Computed values

Calculations on ordered GaSb0.25As0.75 (space group P-43m) (on the lattice of In4SbAs3) with GFN1-xTB (tight binding) yield a shear modulus (VRH average) of 19.19 GPa, an E_VRH of 45.73 GPa, a C11 of 46.05 GPa, a C12 of 14.03 GPa, a C44 of 21.66 GPa and a ν_H of 0.192.
With MACE-MPA-0 (machine-learned potential), we obtain for Y2HfTiO7 (space group C2/m) (C2/m order with 100% unlike pairs) a shear modulus (VRH average) of 36.60 GPa, an E_VRH of 99.11 GPa, a max. Γ phonon freq. (computed cell) of 792.3 cm⁻¹, a relative energy E_rel (reference: Cm ordering) of 0.608 meV/atom, a ν_H of 0.354 and a v_L (polycrystal) of 5.759 km s⁻¹.
Calculations on ordered In0.25Ga0.75Te0.5Se0.5 (space group P3m1) with PET-OMat-S+D3(BJ) (machine-learned potential) yield a shear modulus (VRH average) of 17.13 GPa, an E_VRH of 42.87 GPa, a C11 of 73.07 GPa, a C12 of 22.80 GPa, a C13 of 11.90 GPa and a C33 of 37.00 GPa.
With PET-OMat-S (machine-learned potential), we obtain for MnZn5O6 (space group P3m1) a shear modulus (VRH average) of 39.38 GPa, an E_VRH of 106.7 GPa, a C11 of 180.2 GPa, a C12 of 100.7 GPa, a C13 of 88.54 GPa and a C33 of 190.2 GPa.